With rev-vdW-DF2, we obtain for AlHF₂* → AlHF* + F* on the Al-terminated RuAl(100) surface a Al-F distance in the transition state (breaking bond) of 3.39 Å, a magnitude of the transition state's imaginary frequency (rigid slab) of 93 cm-1, a net Bader charge on the adsorbate in the transition state of -1.87 e and a zero-point correction to the forward barrier of -0.02 eV.
With rev-vdW-DF2, we obtain for AlHF* → AlH* + F* on the Al-terminated Al₃Ti(110) surface a Al-F distance in the transition state (breaking bond) of 2.68 Å, a magnitude of the transition state's imaginary frequency (rigid slab) of 94 cm-1, a net Bader charge on the adsorbate in the transition state of -1.03 e and a zero-point correction to the forward barrier of -0.03 eV.
With rev-vdW-DF2, we obtain for the surface reaction Al(C₂H₅)F₂_ads → Al(C₂H₅)F_ads + F_ads on IrAl(110), Al/Ir termination a Al-F distance in the transition state (breaking bond) of 3.01 Å, a magnitude of the transition state's imaginary frequency (rigid slab) of 87 cm-1, a net Bader charge on the adsorbate in the transition state of -0.38 e and a zero-point correction to the forward barrier of -0.03 eV.
With rev-vdW-DF2, we obtain for the surface reaction Al(CH₃)F_ads → Al(CH₃)_ads + F_ads on CoAl(110), Al/Co termination a Al-F distance in the transition state (breaking bond) of 2.72 Å, a magnitude of the transition state's imaginary frequency (rigid slab) of 122 cm-1, a net Bader charge on the adsorbate in the transition state of 0.09 e and a zero-point correction to the forward barrier of -0.02 eV.
Calculations on the reaction AlHF* → AlH* + F* on Mo(110) with rev-vdW-DF2 yield a Al-F distance in the transition state (breaking bond) of 2.33 Å, a magnitude of the transition state's imaginary frequency (rigid slab) of 161 cm-1, a net Bader charge on the adsorbate in the transition state of -0.26 e and a zero-point correction to the forward barrier of -0.03 eV.
With rev-vdW-DF2, we obtain for the reaction Al(CH3)ClF* → Al(CH3)Cl* + F* on Al-terminated Al3Ta(110) a Al-F distance in the transition state (breaking bond) of 2.56 Å, a magnitude of the transition state's imaginary frequency (rigid slab) of 98 cm-1, a net Bader charge on the adsorbate in the transition state of -1.17 e and a zero-point correction to the forward barrier of -0.02 eV.